Compound & Space group & Functional & Result \\
\hline
KRhO2 & P63/mmc & DFT-r2SCAN & K 3p PDOS per atom integrated over occupied states 5.9; K 3p-band center vs. VBM (occupied states) -14.10 eV; Rh 4d PDOS per atom integrated over occupied states 7.3; Rh 4d-band center vs. VBM (occupied states) -2.39 eV; O 2p PDOS per atom integrated over occupied states 4.9; O 2p-band center vs. VBM (occupied states) -4.26 eV \\
Y3CrAl3Ge2 & P-62m & DFT-r2SCAN & Ge 4s PDOS per atom integrated over occupied states 1.3; centroid of the occupied Ge 4s PDOS (E$_{F}$ = 0) -9.08 eV; Ge 4p PDOS per atom integrated over occupied states 3.1; centroid of the occupied Ge 4p PDOS (E$_{F}$ = 0) -2.94 eV \\
Cs$_{2}$NaGeCl$_{5}$ & Cmc2$_{1}$ & r2SCAN+rVV10 & Cs 5p PDOS per atom integrated over occupied states 6.0; Cs 5p-band center vs. VBM (occupied states) -7.31 eV; Ge 4s PDOS per atom integrated over occupied states 1.9; Ge 4s-band center vs. VBM (occupied states) -6.03 eV; Ge 4p PDOS per atom integrated over occupied states 1.6; Cl 3p PDOS per atom integrated over occupied states 5.6 \\
Ba$_{2}$InSbO & P2$_{1}$/m & r2SCAN+rVV10 & Ba 5p PDOS per atom integrated over occupied states 5.9; Ba 5p-band center vs. VBM (occupied states) -13.68 eV; In 5s PDOS per atom integrated over occupied states 1.4; In 5s-band center vs. VBM (occupied states) -4.79 eV; In 5p PDOS per atom integrated over occupied states 1.8; In 5p-band center vs. VBM (occupied states) -2.46 eV \\
(NH$_{4}$)$_{2}$HPO$_{3}$·H$_{2}$O & P2$_{1}$/c & r2SCAN+rVV10 & O 2p PDOS per atom integrated over occupied states 5.0; O 2p-band center vs. VBM (occupied states) -2.17 eV \\
Gd2LuSbO7 & Imma & DFT-r2SCAN & Lu 4f PDOS per atom integrated over occupied states 14; Lu 4f-band center vs. VBM (occupied states) -1.63 eV; Sb 5s PDOS per atom integrated over occupied states 0.7; Sb 5s-band center vs. VBM (occupied states) -8.35 eV; Sb 5p PDOS per atom integrated over occupied states 1.1; Sb 5p-band center vs. VBM (occupied states) -5.08 eV \\
Pd$_{2}$GeSb & P2$_{1}$/c & DFT-r2SCAN & Pd 4d PDOS per atom integrated over occupied states 9.3; centroid of the occupied Pd 4d PDOS (E$_{F}$ = 0) -3.78 eV; Ge 4s PDOS per atom integrated over occupied states 1.5; centroid of the occupied Ge 4s PDOS (E$_{F}$ = 0) -8.82 eV; Ge 4p PDOS per atom integrated over occupied states 2.6; centroid of the occupied Ge 4p PDOS (E$_{F}$ = 0) -3.75 eV \\
In$_{2}$WO$_{6}$ & P2$_{1}$2$_{1}$2$_{1}$ & DFT-r2SCAN & In 5s PDOS per atom integrated over occupied states 0.5; In 5s-band center vs. VBM (occupied states) -4.82 eV; In 5p PDOS per atom integrated over occupied states 0.7; In 5p-band center vs. VBM (occupied states) -3.26 eV; W 5d PDOS per atom integrated over occupied states 3.0; W 5d-band center vs. VBM (occupied states) -4.07 eV \\
Cs$_{2}$NpTe$_{3}$ & Cmcm & r2SCAN+rVV10 & Cs 5p PDOS per atom integrated over occupied states 6.0; Cs 5p-band center vs. VBM (occupied states) -8.71 eV; Np 6d PDOS per atom integrated over occupied states 2.2; Np 5f PDOS per atom integrated over occupied states 4.1; Np 5f-band center vs. VBM (occupied states) -0.58 eV; Te 5s PDOS per atom integrated over occupied states 1.8 \\
PbIn2PaCl8 & P2/m & r2SCAN+rVV10 & Pb 6s PDOS per atom integrated over occupied states 2.0; Pb 6s-band center vs. VBM (occupied states) -8.15 eV; Pb 6p PDOS per atom integrated over occupied states 1.1; In 5s PDOS per atom integrated over occupied states 1.9; In 5s-band center vs. VBM (occupied states) -2.94 eV; In 5p PDOS per atom integrated over occupied states 0.7 \\
AgAu$_{5}$Sn & C2/c & DFT-r2SCAN & Ag 4d PDOS per atom integrated over occupied states 9.9; centroid of the occupied Ag 4d PDOS (E$_{F}$ = 0) -4.39 eV; Au 5d PDOS per atom integrated over occupied states 9.7; centroid of the occupied Au 5d PDOS (E$_{F}$ = 0) -4.57 eV; Sn 5s PDOS per atom integrated over occupied states 1.7; centroid of the occupied Sn 5s PDOS (E$_{F}$ = 0) -7.61 eV \\
BaNi$_{2}$Sb$_{2}$ & C2/m & DFT-r2SCAN & Ba 5p PDOS per atom integrated over occupied states 6.0; centroid of the occupied Ba 5p PDOS (E$_{F}$ = 0) -13.78 eV; Ni 3d PDOS per atom integrated over occupied states 9.0; centroid of the occupied Ni 3d PDOS (E$_{F}$ = 0) -1.79 eV; Sb 5s PDOS per atom integrated over occupied states 1.7; centroid of the occupied Sb 5s PDOS (E$_{F}$ = 0) -9.78 eV \\
Pd$_{5}$Ge$_{2}$ & C2/c & DFT-r2SCAN & Pd 4d PDOS per atom integrated over occupied states 9.3; centroid of the occupied Pd 4d PDOS (E$_{F}$ = 0) -3.07 eV; Ge 4s PDOS per atom integrated over occupied states 1.4; centroid of the occupied Ge 4s PDOS (E$_{F}$ = 0) -9.47 eV; Ge 4p PDOS per atom integrated over occupied states 2.7; centroid of the occupied Ge 4p PDOS (E$_{F}$ = 0) -4.31 eV \\
Bi2Au5F21 & P-1 & DFT-r2SCAN & F 2p PDOS per atom integrated over occupied states 5.6; F 2p-band center vs. VBM (occupied states) -2.89 eV \\
Y4PtAsS2 & P2/m & DFT-r2SCAN & Y 4d PDOS per atom integrated over occupied states 2.0; centroid of the occupied Y 4d PDOS (E$_{F}$ = 0) -3.25 eV; Pt 5d PDOS per atom integrated over occupied states 9.0; centroid of the occupied Pt 5d PDOS (E$_{F}$ = 0) -3.63 eV; As 4s PDOS per atom integrated over occupied states 1.5; centroid of the occupied As 4s PDOS (E$_{F}$ = 0) -11.16 eV \\
CaNiCu & Cm & DFT-r2SCAN & Ni 3d PDOS per atom integrated over occupied states 9.1; centroid of the occupied Ni 3d PDOS (E$_{F}$ = 0) -1.45 eV; Cu 3d PDOS per atom integrated over occupied states 9.8; centroid of the occupied Cu 3d PDOS (E$_{F}$ = 0) -3.18 eV \\
CoRh$_{2}$TeO$_{8}$ & Cmmm & r2SCAN+U & Co 3d PDOS per atom integrated over occupied states 7.0; centroid of the occupied Co 3d PDOS (E$_{F}$ = 0) -3.98 eV; Rh 4d PDOS per atom integrated over occupied states 7.0; centroid of the occupied Rh 4d PDOS (E$_{F}$ = 0) -3.15 eV; Te 5s PDOS per atom integrated over occupied states 0.8; centroid of the occupied Te 5s PDOS (E$_{F}$ = 0) -11.17 eV \\
Rb$_{2}$LiYF$_{6}$ & Fm-3m & DFT-r2SCAN & Rb 4p PDOS per atom integrated over occupied states 5.9; Rb 4p-band center vs. VBM (occupied states) -6.71 eV; Y 4d PDOS per atom integrated over occupied states 1.1; Y 4d-band center vs. VBM (occupied states) -1.41 eV; F 2p PDOS per atom integrated over occupied states 5.7; F 2p-band center vs. VBM (occupied states) -0.78 eV \\
Na4Ga3Ge3O12Br & P-43n & DFT-r2SCAN & Ge 4p PDOS per atom integrated over occupied states 1.0; Ge 4p-band center vs. VBM (occupied states) -3.32 eV; O 2p PDOS per atom integrated over occupied states 5.0; O 2p-band center vs. VBM (occupied states) -1.70 eV; Br 4p PDOS per atom integrated over occupied states 5.7; Br 4p-band center vs. VBM (occupied states) -0.05 eV \\
MgRhAg & P3m1 & DFT-r2SCAN & Rh 4d PDOS per atom integrated over occupied states 8.9; centroid of the occupied Rh 4d PDOS (E$_{F}$ = 0) -1.49 eV; Ag 4d PDOS per atom integrated over occupied states 9.8; centroid of the occupied Ag 4d PDOS (E$_{F}$ = 0) -4.84 eV \\
Sc$_{5}$NiIn$_{4}$ & P4/mmm & DFT-r2SCAN & Sc 3d PDOS per atom integrated over occupied states 1.9; centroid of the occupied Sc 3d PDOS (E$_{F}$ = 0) -1.68 eV; Ni 3d PDOS per atom integrated over occupied states 8.9; centroid of the occupied Ni 3d PDOS (E$_{F}$ = 0) -2.16 eV; In 5s PDOS per atom integrated over occupied states 1.2; centroid of the occupied In 5s PDOS (E$_{F}$ = 0) -5.93 eV \\
Rb$_{2}$TlGaBr$_{4}$ & P2/m & r2SCAN+rVV10 & Rb 4p PDOS per atom integrated over occupied states 6.0; Rb 4p-band center vs. VBM (occupied states) -9.71 eV; Tl 6s PDOS per atom integrated over occupied states 2.0; Tl 6s-band center vs. VBM (occupied states) -3.36 eV; Tl 6p PDOS per atom integrated over occupied states 0.8; Ga 4s PDOS per atom integrated over occupied states 2.0 \\
La$_{2}$Ni$_{3}$PdGe$_{4}$ & P-4m2 & DFT-r2SCAN & Pd 4d PDOS per atom integrated over occupied states 9.2; centroid of the occupied Pd 4d PDOS (E$_{F}$ = 0) -3.63 eV; Ge 4s PDOS per atom integrated over occupied states 1.4; centroid of the occupied Ge 4s PDOS (E$_{F}$ = 0) -8.83 eV; Ge 4p PDOS per atom integrated over occupied states 2.9; centroid of the occupied Ge 4p PDOS (E$_{F}$ = 0) -3.13 eV \\
Na2Ho2B2TeO10 & P21/c & DFT-r2SCAN & Ho 5d PDOS per atom integrated over occupied states 1.2; Ho 5d-band center vs. VBM (occupied states) -2.79 eV; B 2p PDOS per atom integrated over occupied states 1.1; B 2p-band center vs. VBM (occupied states) -4.06 eV; Te 5s PDOS per atom integrated over occupied states 0.7; Te 5s-band center vs. VBM (occupied states) -9.49 eV \\
CaPtCuSi$_{2}$ & I-4m2 & DFT-r2SCAN & Pt 5d PDOS per atom integrated over occupied states 9.1; centroid of the occupied Pt 5d PDOS (E$_{F}$ = 0) -4.25 eV; Cu 3d PDOS per atom integrated over occupied states 9.7; centroid of the occupied Cu 3d PDOS (E$_{F}$ = 0) -3.56 eV; Si 3p PDOS per atom integrated over occupied states 3.3; centroid of the occupied Si 3p PDOS (E$_{F}$ = 0) -3.66 eV \\
Zn2GeSiAs4 & I-4 & DFT-r2SCAN & Zn 3d PDOS per atom integrated over occupied states 10; Zn 3d-band center vs. VBM (occupied states) -7.02 eV; Ge 4s PDOS per atom integrated over occupied states 1.3; Ge 4s-band center vs. VBM (occupied states) -9.57 eV; Ge 4p PDOS per atom integrated over occupied states 2.4; Si 3p PDOS per atom integrated over occupied states 2.4 \\
CeAuIn & P-62m & DFT-r2SCAN & In 5s PDOS per atom integrated over occupied states 1.2; centroid of the occupied In 5s PDOS (E$_{F}$ = 0) -5.65 eV; In 5p PDOS per atom integrated over occupied states 2.2; centroid of the occupied In 5p PDOS (E$_{F}$ = 0) -2.44 eV \\
CeCu2NpO2S2 & P4mm & DFT-r2SCAN & Np 6d PDOS per atom integrated over occupied states 1.4; Np 6d-band center vs. VBM (occupied states) -5.30 eV; Np 5f PDOS per atom integrated over occupied states 4.2; Np 5f-band center vs. VBM (occupied states) -0.73 eV; O 2p PDOS per atom integrated over occupied states 4.7; O 2p-band center vs. VBM (occupied states) -5.08 eV \\
Nb2AuAl & P4/mmm & DFT-r2SCAN & Nb 4d PDOS per atom integrated over occupied states 4.3; centroid of the occupied Nb 4d PDOS (E$_{F}$ = 0) -2.05 eV; Au 5d PDOS per atom integrated over occupied states 9.5; centroid of the occupied Au 5d PDOS (E$_{F}$ = 0) -5.48 eV; Al 3p PDOS per atom integrated over occupied states 2.4; centroid of the occupied Al 3p PDOS (E$_{F}$ = 0) -3.19 eV \\
C$_{8}$H$_{11}$N$_{3}$O$_{4}$Zn & P-1 & r2SCAN+rVV10 & N 2p PDOS per atom integrated over occupied states 3.9; N 2p-band center vs. VBM (occupied states) -4.62 eV; H 1s PDOS per atom integrated over occupied states 0.6; H 1s-band center vs. VBM (occupied states) -5.53 eV \\
MnSO$_{4}$ & P-1 & r2SCAN+U & Mn 3d PDOS per atom integrated over occupied states 5.1; Mn 3d-band center vs. VBM (occupied states) -2.78 eV; S 3p PDOS per atom integrated over occupied states 1.2; S 3p-band center vs. VBM (occupied states) -7.42 eV; O 2p PDOS per atom integrated over occupied states 4.9; O 2p-band center vs. VBM (occupied states) -4.18 eV \\
PtInSb & P4/nmm & DFT-r2SCAN & Pt 5d PDOS per atom integrated over occupied states 9.0; centroid of the occupied Pt 5d PDOS (E$_{F}$ = 0) -3.87 eV; In 5s PDOS per atom integrated over occupied states 1.1; centroid of the occupied In 5s PDOS (E$_{F}$ = 0) -6.15 eV; In 5p PDOS per atom integrated over occupied states 2.0; centroid of the occupied In 5p PDOS (E$_{F}$ = 0) -3.83 eV \\